BiSn4PTe4 [#8], temperature: 300 / PET-OMat, anharmonic (SCPH), on a structure that the potential relaxed and DFT didn't / lowest static frequency in the superlattice at 300 K by SCPH in a learned potential: 22 cm⁻¹ / static frequency of the softest mode that doubles the cell at 300 K by SCPH in a learned potential: 22 cm⁻¹ / static frequency of the lowest optical mode at Γ, if it's polar, at 300 K by SCPH in a learned potential: 33 cm⁻¹ / anharmonicity σ, with zero-point motion, at 300 K by SCPH in a learned potential: 0.38 / vibrational free energy at 300 K by SCPH in a learned potential: -77.3 meV per atom / temperature from which it is stable by SCPH in a learned potential: 0.0 K
BeZn8As6 [#35], temperature: 300 / PET-MAD, anharmonic (SCPH), on a structure that the potential relaxed and DFT didn't / lowest static frequency in the superlattice at 300 K by SCPH in a learned potential: 28 cm⁻¹ / static frequency of the softest mode that doubles the cell at 300 K by SCPH in a learned potential: 28 cm⁻¹ / anharmonicity σ, with zero-point motion, at 300 K by SCPH in a learned potential: 0.31 / vibrational free energy at 300 K by SCPH in a learned potential: -31.1 meV per atom / temperature from which it is stable by SCPH in a learned potential: 0.0 K / anharmonicity σ, without zero-point motion, at 300 K by SCPH in a learned potential: 0.31
Ag2HgGeSe3S [#8], temperature: 300 / PET-OMAD, anharmonic (SCPH), on a structure that the potential relaxed and DFT didn't / lowest static frequency in the superlattice at 300 K by SCPH in a learned potential: 14 cm⁻¹ / static frequency of the softest mode that doubles the cell at 300 K by SCPH in a learned potential: 14 cm⁻¹ / static frequency of the lowest optical mode at Γ, if it's polar, at 300 K by SCPH in a learned potential: 21 cm⁻¹ / anharmonicity σ, with zero-point motion, at 300 K by SCPH in a learned potential: 0.34 / vibrational free energy at 300 K by SCPH in a learned potential: -53.8 meV per atom / temperature from which it is stable by SCPH in a learned potential: 0.0 K
Ti4N3 [Cmmm], temperature: 300 / PET-OMAD, anharmonic (SCPH), on a structure that the potential relaxed and DFT didn't / lowest static frequency in the superlattice at 300 K by SCPH in a learned potential: 91 cm⁻¹ / static frequency of the softest mode that doubles the cell at 300 K by SCPH in a learned potential: 110 cm⁻¹ / anharmonicity σ, with zero-point motion, at 300 K by SCPH in a learned potential: 0.16 / vibrational free energy at 300 K by SCPH in a learned potential: 55.5 meV per atom / temperature from which it is stable by SCPH in a learned potential: 0.0 K / anharmonicity σ, without zero-point motion, at 300 K by SCPH in a learned potential: 0.14
Nb4MoGaAl2 [#140], temperature: 300 / PET-OMAD, anharmonic (SCPH), on a structure that the potential relaxed and DFT didn't / lowest static frequency in the superlattice at 300 K by SCPH in a learned potential: 51 cm⁻¹ / static frequency of the softest mode that doubles the cell at 300 K by SCPH in a learned potential: 51 cm⁻¹ / anharmonicity σ, with zero-point motion, at 300 K by SCPH in a learned potential: 0.18 / vibrational free energy at 300 K by SCPH in a learned potential: -7.0 meV per atom / temperature from which it is stable by SCPH in a learned potential: 0.0 K / anharmonicity σ, without zero-point motion, at 300 K by SCPH in a learned potential: 0.18
K2MgTiSi2 [#115], temperature: 300 / PET-MAD, anharmonic (SCPH), on a structure that the potential relaxed and DFT didn't / lowest static frequency in the superlattice at 300 K by SCPH in a learned potential: 40 cm⁻¹ / static frequency of the softest mode that doubles the cell at 300 K by SCPH in a learned potential: 40 cm⁻¹ / static frequency of the lowest optical mode at Γ, if it's polar, at 300 K by SCPH in a learned potential: 106 cm⁻¹ / anharmonicity σ, with zero-point motion, at 300 K by SCPH in a learned potential: 0.20 / vibrational free energy at 300 K by SCPH in a learned potential: -11.2 meV per atom / temperature from which it is stable by SCPH in a learned potential: 0.0 K
Sr3Bi2As2 [#43], temperature: 300 / PET-OMAD, anharmonic (SCPH), on a structure that the potential relaxed and DFT didn't / lowest static frequency in the superlattice at 300 K by SCPH in a learned potential: 8 cm⁻¹ / static frequency of the softest mode that doubles the cell at 300 K by SCPH in a learned potential: 8 cm⁻¹ / static frequency of the lowest optical mode at Γ, if it's polar, at 300 K by SCPH in a learned potential: 24 cm⁻¹ / anharmonicity σ, with zero-point motion, at 300 K by SCPH in a learned potential: 0.33 / vibrational free energy at 300 K by SCPH in a learned potential: -68.6 meV per atom / temperature from which it is stable by SCPH in a learned potential: 0.0 K
InBi3 [#166], temperature: 300 / PET-MAD, anharmonic (SCPH), on a structure that the potential relaxed and DFT didn't / lowest static frequency in the superlattice at 300 K by SCPH in a learned potential: 12 cm⁻¹ / static frequency of the softest mode that doubles the cell at 300 K by SCPH in a learned potential: 12 cm⁻¹ / anharmonicity σ, with zero-point motion, at 300 K by SCPH in a learned potential: 0.46 / vibrational free energy at 300 K by SCPH in a learned potential: -99.7 meV per atom / temperature from which it is stable by SCPH in a learned potential: 0.0 K / anharmonicity σ, without zero-point motion, at 300 K by SCPH in a learned potential: 0.45